DFT results

r2SCAN run on Si in Fd-3m, interstitial C at the Frank partial of vacancy type, Burgers vector 1/3⟨111⟩, line along ⟨110⟩, fault plane (111), core structure: 5/7 ring, with every atom fourfold, one defect per 15.4 Å of line (remark: this method missed its lab check) finished: dislocation binding energy for a Fermi level 0.15 eV above the valence band maximum, positive if attractive = 2.58 eV, dislocation binding energy for a Fermi level 0.54 eV above the valence band maximum, positive if attractive = 2.58 eV
dielectric-dependent r²SCAN hybrid on r²SCAN geometries run on SiC in F-43m, Sc on Si's site at the C core of the 90° Shockley partial, Burgers vector 1/6⟨112⟩, line along ⟨110⟩, glide plane (111), core structure: glide set, with the double-period reconstruction, one defect per 12.3 Å of line (remark: the same calculation in r2SCAN missed its lab check in Si) finished: Eb to the dislocation (Eb > 0 attractive), EF at midgap, q_core = 0, q_bulk = -1 = 1.56 eV
r2SCAN run on cubic gallium monoarsenide in F-43m, Zn interstitial at the Ga core of the perfect 60° dislocation, Burgers vector 1/2⟨110⟩, line along ⟨110⟩, glide plane (111), core structure: glide set, with a 5/7 ring and a single period, one defect per 16.0 Å of line (remark: this method missed its lab check in Si; the core shifts or is rebuilt, so it depends on the defects' spacing) finished: dislocation binding energy for a Fermi level 0.16 eV above the valence band maximum, positive if attractive = 0.80 eV, dislocation binding energy for a Fermi level 0.72 eV above the valence band maximum, positive if attractive = 1.92 eV